DFT results

## elementary step CH<sub>3</sub>OH* ⟶ CH<sub>3</sub>O* + H* on a Ru(10-15) surface precovered with 2,3-dimethylbutadiene at 1.2 nm⁻², 1.69 nm² cell, dmbd: 2,3-dimethylbutadiene
rev-vdW-DF2 results
remark: this method missed its lab check on clean surfaces' barriers; the clean surface's cell may differ in width
energy of the transition state less that on the clean surface, both relative to the gas: 0.09 eV